crystal & space group & functional & remark & compression modulus [GPa] \\
\hline
PtTa2 & I4/mcm & GGA-PBEsol & - & 253 \\
Zn3As2O8 & P-1 & PBEsol+U & - & 76 \\
GaAl3P2As2 & I4/mmm & GFN1-xTB (tight binding) & - & 85 \\
CdAs4 & P21/c & MACE-MPA-0 (machine-learned potential) & - & 48 \\
Al2NbHf3 & P-3m1 & GGA-PBEsol & - & 128 \\
RbAg3Se2 & P-3m1 & vdW-DF & doubtful: it relaxed to a cell whose proportions differ from the given one's by over 8% & 17 \\
CaSr4S5 & I4/mmm & PET-OMAD-S (machine-learned potential) & - & 53 \\
Ta2WMn & Pmma & GGA-PBEsol & - & 257 \\
Ta2WMo2 & Fmm2 & EAM (force field) & - & 246 \\
MgCa2Te3 & Immm & SevenNet-0 (machine-learned potential) & - & 41 \\
SnCdRb2Te4 & I-42m & PET-OMAD-S (machine-learned potential) & - & 16 \\
AcBr2I & Cmcm & GGA-PBEsol & - & 33 \\
SnAuNiSb & P3m1 & GGA-PBEsol & - & 109 \\
ZrMgN2 & R-3m & r²SCAN & - & 191 \\
RuCaBa2O6 & Fm-3m & GGA-PBEsol & not the ground state & 122 \\
ZrCuGe & I4/mmm & GGA-PBEsol & - & 146 \\
LaLu3Te2SeS & Pm & GGA-PBEsol & - & 78 \\
Pt2Ag3 & R-3m & EAM (force field) & - & 159 \\
NiTi2ZrSi4 & Pm & GGA-PBEsol & - & 154 \\
LuCu6O8 & Fm-3m & SevenNet-0 (machine-learned potential) & - & 130 \\
Mn5FeC2 & Pmn21 & MACE-MPA-0 (machine-learned potential) & - & 224 \\
CuAg9 & Pmmm & GGA-PBEsol & - & 122 \\
Ti2MnPd3Cd2 & Fmmm & PET-OMat-S (machine-learned potential) & - & 88 \\
Mo2WTi2Ta & P4/mmm & r²SCAN & - & 204 \\